Simulation summary

Crystal & Space group & System & Functional & Remark & Result & experimental value \\
\hline
rhombohedral Sc2O3 (scandium oxide) & R-3c & - & AM05 & doubtful: it includes the strain energy of another functional's geometry & energy of formation -3.51 eV/atom & Sc2O3 (Ia-3): formation enthalpy -1870 kJ/mol \\
tetragonal PtPdLiGa intermetallic & P4mm & - & PBEsol & doubtful: the cell is unstable against strain in DFT & elastic constant C11 126.5 GPa; elastic constant C12 169.3 GPa; elastic constant C13 106.6 GPa; elastic constant C33 219.8 GPa; elastic constant C44 68.28 GPa & - \\
rhombohedral CaMgPH & R-3m & - & TPSS & - & hole mass (harmonic mean over directions) 0.453 m_e & - \\
monoclinic Ag2CuIn4 intermetallic & C2/m & at 1 GPa & r2SCAN & - & density of states within about 0.2 eV of the Fermi level 0.354 states/eV per atom & - \\
tetragonal Ti4Mn3Fe intermetallic & P4/mmm & +3% biaxial strain parallel to (100) & r2SCAN-L & - & density of states within about 0.2 eV of the Fermi level 1.053 states/eV per atom & - \\
tetragonal Ta3TiO8 (tantalum titanium oxide) & I-42m & - & r2SCAN & - & lattice constant a 4.975 Å; lattice constant c 10.28 Å; density 9.383 g/cm³; mean distance to the nearest neighbour 1.978 Å & - \\
orthorhombic Sr4Ga3Si (strontium gallium silicide) & Pmm2 & - & PBEsol & - & density of states within about 0.2 eV of the Fermi level 0.754 states/eV per atom & - \\
InSc3N4 & R3m & - & PBEsol & - & hole mass (harmonic mean over directions) 0.620 m_e & - \\
monoclinic Ba2Ir3O8 (barium iridium oxide) & C2/m & under biaxial strain of +2.4% in the (001) plane, other dimensions fixed & r2SCAN & - & mean distance to the nearest neighbour 2.116 Å; shortest distance from Ir to its first shell of neighbours 2.008 Å; longest distance from Ir to its first shell of neighbours 2.123 Å & - \\
ZrCoSi & Pnma & - & r2SCAN & - & longest distance from Co to its first shell of neighbours 2.495 Å & - \\
monoclinic In2GaAs3 (indium gallium arsenide) & C2/m & -1% biaxial strain parallel to (001) & r2SCAN & - & volume 22.4 Å³/atom & - \\
tetragonal HfTa2Ge2 (hafnium tantalum germanide) & P4/mbm & +2% uniaxial deformation along [110] & PBEsol & - & volume 17.0 Å³/atom & - \\
monoclinic Cs2HfF4Cl2 & C2/m & - & LDA & - & volume 21.8 Å³/atom & - \\
cubic TlCuF3 (thallium copper fluoride) & Pm-3m & - & PBEsol & doubtful & longitudinal speed of sound in a polycrystal 3.983 km/s; transverse speed of sound in a polycrystal 1.902 km/s; elastic Debye temperature 267.6 K & - \\
cubic MnCo7 intermetallic & Fm-3m & - & MEAM (force field) & - & volume 11.1 Å³/atom & - \\
tetragonal InN (indium nitride) & P4_2/mnm & under biaxial strain of -1.5% in the (001) plane, other dimensions fixed & PET-OMat-S (machine-learned potential) & - & energy relative to the unstrained cell 5.770 meV/atom; mean in-plane stress, positive in tension -3.753 GPa & - \\
tetragonal CoPtAgAl3 intermetallic & I4/mmm & - & r2SCAN & - & density 8.631 g/cm³; mean distance to the nearest neighbour 2.577 Å; lattice constant a 4.156 Å; lattice constant c 19.73 Å; mean distance from the Pt site to its 8 nearest neighbours 2.570 Å & - \\
rhombohedral Ta2CoAl3 intermetallic & R-3m & - & SevenNet-l3i5 (machine-learned potential) & - & bulk modulus 169 GPa & - \\
monoclinic PtCoGa intermetallic & C2/m & - & r2SCAN & - & calculated band gap 0.00 eV & - \\
MnFeCo6 & Cmmm & - & LDA & - & net moment 0.00 μB/atom & - \\
rhombohedral Ca3TeO6 & R-3 & - & PBEsol & - & elastic Debye temperature 525.8 K & - \\
orthorhombic HfPd6Al intermetallic & Amm2 & - & BLYP & - & calculated band gap 0.00 eV & - \\
V2N & P42/mnm & - & r2SCAN & - & density 6.079 g/cm³; mean distance to the nearest neighbour 1.948 Å; lattice constant a 4.707 Å; lattice constant c 2.857 Å; mean distance from the V site to its 3 nearest neighbours 1.974 Å & V2N (hexagonal, P-31m): density 5.99 g/cm³ (theoretical density) \\
Au & - & -2.4% uniaxial deformation along [110] & HSE06 & - & density of states within about 0.2 eV of the Fermi level 0.229 states/eV per atom; mean Fermi velocity 16.73 10⁵ m/s & - \\
monoclinic La6PAs5 & C2/m & - & PET-MAD-S 1.6 (machine-learned potential) & - & lowest optical phonon at the zone centre (negative if imaginary) 90.86 cm⁻¹ & - \\
Pt2GeSn & Fdd2 & - & PBEsol & - & bulk modulus 153 GPa & - \\
monoclinic Ta3Zr2Fe2 intermetallic & C2/m & - & PBEsol & - & density of states within about 0.2 eV of the Fermi level 0.906 states/eV per atom & - \\
trigonal Ba5V5O14 (barium vanadium oxide) & P-3m1 & - & r2SCAN & - & net moment 0.29 μB/atom & - \\
rhombohedral In2Ga2N3As & R3m & - & HSE06 & - & density of states within about 0.2 eV of the Fermi level 0.060 states/eV per atom & - \\
monoclinic LiAs3O8 & C2/m & +1.5% biaxial strain parallel to (001) & DD-r2SCANH & - & calculated smallest direct gap 4.146 eV & - \\
rhombohedral MgGa2HfO6 (magnesium gallium hafnium oxide) & R3 & +3% [0001] uniaxial strain, lateral dimensions fixed & HSE06+BSE & - & refractive index at 589 nm with excitons 2.081 & - \\
rhombohedral Co2Pt3Ni2 intermetallic & R3m & - & SevenNet-l3i5 (machine-learned potential) & - & energy of formation 0.06 eV/atom & - \\